## SiF2 adsorbed on bare Co(0001), coverage 1.19 per nm², intact
vdW-DF2 results
shortest bond length between an Si atom of the adsorbate and an Co atom of the surface: 2.30 Å

## SiH2I/CoSi2(110) with mixed Co/Si termination
rev-vdW-DF2 results
closest Si(ads)–Co(surf) contact: 2.25 Å
closest I(ads)–Co(surf) contact: 2.66 Å
r(Si–H) within the adsorbate: 1.50 Å
r(Si–I) within the adsorbate: 2.71 Å